Computed values

| Crystal | Symmetry | Theory | Result | observed |
|---|---|---|---|---|
| Pd-Pt-Zn compound Pd3PtZn6 | P21/m | DFT-r2SCAN | density of states at the Fermi energy including spin-orbit interaction 0.28 per eV per atom | - |
| AgCuSn2Se4 (silver copper tin selenide) | Fmm2 | r²SCAN+rVV10 | spectral position of the reflectivity minimum 460 nm; reflectance at the dip 28 % | - |
| PdTeI6 | C2/m | r²SCAN+rVV10 | Pd 4d electron count per atom (filled states) 9.1; Pd 4d-band center vs. VBM (occupied states) -2.27 eV; Te 5s electron count per atom (filled states) 2.0; Te 5s-band center vs. VBM (occupied states) -11.83 eV; Te 5p electron count per atom (filled states) 3.2; I 5p electron count per atom (filled states) 5.1 | - |
| SrCaZnGe (strontium calcium zinc germanide) | F-43m | DFT-r2SCAN | computed bandgap energy 0.00 eV | - |
| P2H4I3 | C2/c | r²SCAN+rVV10 | formation enthalpy -0.03 eV/atom | - |
| Y-Zr compound Y5Zr3 | Cmmm | DFT-r2SCAN | mean atomic volume 28.6 Å³/atom | - |
| Hf-Ni-Rh-Ga compound Hf3Ni2RhGa3 | P-62m | DFT-r2SCAN | ρλ product along the least favorable axis 111 ×10⁻¹⁶ Ω m² | - |
| LaYBiO2 | I4mm | DFT-r2SCAN | intensity reflection coefficient at 450 nm 18 %; intensity reflection coefficient at 550 nm 11 %; intensity reflection coefficient at 633 nm 51 %; intensity reflection coefficient at 650 nm 55 % | - |
| La-Ru-Zn compound La3Ru2Zn | P4/mmm | DFT-r2SCAN | mean atomic volume 23.9 Å³/atom | - |
| cubic aluminum fluoride | - | DFT-HSE06 | computed min. direct gap 10.95 eV; bandgap calculated with spin–orbit coupling (SOC) 10.11 eV | AlF3 (R-3c): band gap 11.0 eV (approximate value) |
| Cs3La2PuS6 (cesium lanthanum plutonium sulfide) | C2/m | r²SCAN+rVV10 | valence-band separation Ev1 − Ev2 within the VBM spin channel 0.00 eV; energy distance to the opposite-spin VBM 1.51 eV | - |
| Ti-In-Al compound Ti3InAl2 | P4/mmm | DFT-r2SCAN | colour parameter L* 75; CIELAB a* (+ red, − green) 0.00; color parameter b* 1; CIELAB chroma C* 1 | - |
| Rb2YOs3O12 (rubidium yttrium osmium oxide) | R-3m | DFT-HSE06 | largest magnitude of the magnetisation integrated over one Os-centred atomic sphere 0.28 μB; largest magnitude of the magnetisation integrated over one O-centred atomic sphere 0.12 μB | - |
| LaPdAuSi2 (lanthanum palladium gold silicide) | I-4m2 | DFT-r2SCAN | ε2^inter(3 eV) 9.5; ε2^inter(5 eV) 8.0 | - |
| Ba-Y-Mg compound BaY2Mg9 | R-3m | DFT-r2SCAN | main component Vzz of the EFG tensor at Ba -1.14 ×10²¹ V/m²; ηQ(Ba) 0.00; Ba quadrupolar coupling constant CQ (absolute value) 6.52 MHz; frequency of the uppermost Ba NQR line 3.26 MHz | - |
| SrTe2F10 | C2/c | r²SCAN+rVV10 | bulk modulus K 38 GPa | - |